Computed values

r2SCAN predicts that F-decorated O vacancy near the interface of amorphous Al2O3 on amorphous InGaZn4O7 (within non-crystalline Al2O3, 1.9 Å from interface no. 1) (remark: one site in one model; shallow levels aren't counted) has a q for E_VBM ≤ EF ≤ E_CBM in a-InGaZn4O7 of 1 e.